Simulation summary

F3 Li1 Na2 (Immm) | DFT-HSE06 | calculated band gap: 9.13 eV
Fe2 In3 Sr1 (Cmcm) | DFT-r2SCAN | calculated band gap: 0.00 eV
Li1 O8 Pu2 Sc1 (Cmmm) | DFT-HSE06 | calculated band gap: 2.33 eV
C12H16ClN (P2_1) | DFT-HSE06 | calculated band gap: 5.49 eV
MgB12 (Fm-3m) | DFT-HSE06 | calculated band gap: 1.05 eV
Cl6 Cr1 Na2 (P2_1/c) | DFT-HSE06 | calculated band gap: 1.28 eV
As2 K2 Se6 Sn1 (P-3) | DFT-HSE06 | calculated band gap: 1.34 eV
Al2 Ge2 Sr1 (I4/mmm) | DFT-r2SCAN | calculated band gap: 0.00 eV
BiCuF6 (Fm-3m) | DFT-HSE06 | calculated band gap: 1.71 eV
Fe5 Sb4 (Imm2) | DFT-r2SCAN | calculated band gap: 0.00 eV
Br6 Li2 Th1 (P-31m) | DFT-HSE06 | calculated band gap: 5.34 eV
Ba2 Na1 Np1 O6 (Fm-3m) | DFT-r2SCAN | calculated band gap: 1.35 eV
Ca1 Co1 Fe1 Ge2 (I-4m2) | DFT-r2SCAN | calculated band gap: 0.00 eV
Cs2 P2 Rb2 Zn1 (R-3m) | r²SCAN+rVV10 | calculated band gap: 1.03 eV
Nb2 Pd1 Se6 (C2/m) | DFT-HSE06 | calculated band gap: 0.00 eV
Mo1 O6 Pa1 Tb1 (P4_2nm) | DFT-r2SCAN (remark: 4f levels left out) | calculated band gap: 0.46 eV
I1 Li3 O4 (Pmn2_1) | DFT-r2SCAN | calculated band gap: 3.85 eV
KPaVO4 (Imma) | DFT-HSE06 | calculated band gap: 2.67 eV
Ba1 Pd1 Sb2 (Cmcm) | r²SCAN+rVV10 | calculated band gap: 0.00 eV
Co8 Eu1 P5 (Pmmn) | DFT-r2SCAN | calculated band gap: 0.00 eV
FrCeCdSe3 (Cmcm) | DFT-HSE06 | calculated band gap: 3.00 eV
Li3Mg2ReO6 (C2/m) | DFT-r2SCAN | calculated band gap: 0.48 eV
Y2SiTe (R-3m) | DFT-HSE06 | calculated band gap: 0.00 eV
Na4 Pa1 Sc3 Se8 (R-3m) | DFT-HSE06 | calculated band gap: 0.00 eV
Eu1 O4 V1 (I4_1/a) | DFT-HSE06 | calculated band gap: 2.98 eV
C4H10N8NiS2 (C2/c) | DFT-HSE06 | calculated band gap: 4.30 eV
B18 Ba2 Y1 (P4/mmm) | DFT-r2SCAN | calculated band gap: 0.00 eV
Ag1 Au1 Fe1 Pd1 (P4mm) | DFT-r2SCAN | calculated band gap: 0.00 eV
Br1 H2 Sc1 (R-3m) | DFT-HSE06 | calculated band gap: 0.88 eV
Cs2 F6 Gd1 K1 (I4/m) | DFT-HSE06 | calculated band gap: 8.33 eV
As6 F46 Nd2 Xe5 (C2/m) | DFT-HSE06 (remark: 4f levels left out) | calculated band gap: 4.83 eV
Am5Ru2O12 (C2/m) | DFT-HSE06 | calculated band gap: 0.00 eV